Calculated properties

1. reactant complex of the gas-phase abstraction Cu(P(CH3)3)(acac) + NH2 → Cu(CH3C(O)CHC(CH2)O)(P(CH3)3) + NH3, doublet; acac: acetylacetonate: PW6B95-D3(BJ)//ωB97X-D3(BJ) (remark: not checked against measurements) enthalpy at 298 K relative to the separated reactants -109.5 kJ/mol
2. product complex of the gas-phase protolysis Rh(hfac)(CO)2 + H2O2 → Rh(OOH)(CO)2 + Hhfac, singlet; Hhfac: hexafluoroacetylacetone (enol), hfac: hexafluoroacetylacetonate: PW6B95-D3(BJ)//ωB97X-D3(BJ) (remark: not checked against measurements) enthalpy at 298 K relative to the separated reactants 59.8 kJ/mol
3. the reactant complex of the gas-phase abstraction WH2Cp2 + Br → WHCp2 + HBr, doublet: PW6B95-D3(BJ)//ωB97X-D3(BJ) (remark: not checked against measurements; strong spin-orbit coupling is left out) enthalpy at 298 K relative to the separated reactants -124.0 kJ/mol
4. product complex (PC) of the gas-phase silylation reaction Mo(N(CH3)2)4 + SiH2Cl2 → Mo(N(CH3)2)3(SiHCl2) + HN(CH3)2, singlet spin state: ωB97M-V//ωB97X-D3(BJ) (remark: not checked against measurements) enthalpy at 298 K relative to the separated reactants -18.4 kJ/mol
5. an intermediate of the gas-phase ligand exchange InF3 + SiH2I2 → InF2I + SiH2FI, singlet, with both the old and the new bonds, off the path: PW6B95-D3(BJ)//ωB97X-D3(BJ) (remark: not checked against measurements) enthalpy at 298 K relative to the separated reactants -77.4 kJ/mol
6. pre-reaction complex of the gas-phase protonolysis Ta(N(CH3)2)5 + CH3OH → Ta(N(CH3)2)4(CH3O) + HN(CH3)2, singlet spin state: PW6B95-D3(BJ)//ωB97X-D3(BJ) (remark: not checked against measurements) enthalpy at 298 K relative to the separated reactants -34.1 kJ/mol
7. intermediate of the gas-phase oxidative addition Ru(acac)2(CO) + HI → RuH(acac)2I(CO), singlet, with both the old and the new bonds; acac: acetylacetonate: PW6B95-D3(BJ)//ωB97X-D3(BJ) (remark: not checked against measurements) enthalpy at 298 K relative to the separated reactants -35.9 kJ/mol
8. initial complex formed between Ti(CH3)Cl3 and CH3OH in the gas phase before protolytic cleavage to Ti(CH3O)Cl3 and CH4, singlet spin state: PBE0-D3(BJ)//ωB97X-D3(BJ) (remark: not checked against measurements) enthalpy at 298 K relative to the separated reactants -40.8 kJ/mol
9. product complex in the ReCl4 + CH3Cl abstraction channel of the gas-phase ReCl5 + CH3 reaction, spin quartet: ωB97M-V//ωB97X-D3(BJ) (remark: not checked against measurements; strong spin-orbit coupling is left out) enthalpy at 298 K relative to the separated reactants -166.4 kJ/mol
10. initial complex formed between Nb(CH3O)3F2 and CH3OH in the gas phase before protolytic cleavage to Nb(CH3O)4F and HF, singlet spin state: PBE0-D3(BJ)//ωB97X-D3(BJ) (remark: not checked against measurements) enthalpy at 298 K relative to the separated reactants -60.8 kJ/mol
11. reaction intermediate of ScBr3 + SiH2Cl2 → ScHBr2 + SiHBrCl2 (ligand exchange, gas phase), singlet state, old and new bonds both present: r²SCAN-D4//ωB97X-D3(BJ) (remark: not checked against measurements) enthalpy at 298 K relative to the separated reactants 41.2 kJ/mol
12. the reactant complex of the gas-phase ligand exchange TaI5 + SiH(CH3)3 → TaHI4 + SiI(CH3)3, singlet: ωB97M-V//ωB97X-D3(BJ) (remark: not checked against measurements) enthalpy at 298 K relative to the separated reactants -53.2 kJ/mol
13. pre-reactive complex for gas-phase ligand exchange between MoOF4 and Zn(C2H5)2 to form MoO(C2H5)F3 and Zn(C2H5)F, singlet spin state: PBE0-D3(BJ)//ωB97X-D3(BJ) (remark: not checked against measurements) enthalpy at 298 K relative to the separated reactants -20.8 kJ/mol
14. reactant complex of the gas-phase insertion Ru(CH3)Cp(CO)2 + SiCl2 → Ru(SiCl2CH3)Cp(CO)2, singlet spin state: PW6B95-D3(BJ)//ωB97X-D3(BJ) (remark: not checked against measurements) enthalpy at 298 K relative to the separated reactants -32.7 kJ/mol
15. product complex of the gas-phase ligand exchange Pt(CH3)2(cod) + AlH(CH3)2 → PtH(CH3)(cod) + Al(CH3)3, singlet; cod: 1,5-cyclooctadiene: PW6B95-D3(BJ)//ωB97X-D3(BJ) (remark: not checked against measurements) enthalpy at 298 K relative to the separated reactants -102.4 kJ/mol
16. intermediate of the gas-phase ligand exchange Ta((CH3)3CN)(N(CH3)2)3 + BH3 → TaH((CH3)3CN)(N(CH3)2)2 + BH2N(CH3)2, singlet state, old and new bonds both present: r²SCAN-D4//ωB97X-D3(BJ) (remark: not checked against measurements) enthalpy at 298 K relative to the separated reactants -195.4 kJ/mol